First-principles data

Pb<sub>2</sub>Fe<sub>2</sub>OS<sub>2</sub>F<sub>2</sub> in I4/mmm, ε<sub>biax</sub> = -2% in the (001) plane
functional: r²SCAN+rVV10
largest atomic spin magnetic moment: 3.377 μB

K<sub>2</sub>Zn<sub>2</sub>PAs in P-6m2
functional: PBEsol
elastic-constant Debye temperature T<sub>D</sub>: 312.3 K

SrCaSF<sub>2</sub> in I4mm, SL with (m, n) = (1, 1)
functional: M05-2X
calculated E<sub>g</sub>: 7.09 eV

Sb<sub>3</sub>AsO<sub>4</sub>F<sub>4</sub> in P1
functional: rVV10
min. optical phonon freq. at Γ (imag. as negative): 64.06 cm⁻¹